C18H13ClN2O2 (P-1, #2); r²SCAN+rVV10; avg. Bader vol. (C): 10.0 Å³; avg. Bader vol. (H): 5.3 Å³; avg. Bader vol. (O): 18.8 Å³; avg. Bader vol. (N): 12.2 Å³; avg. Bader vol. (Cl): 34.7 Å³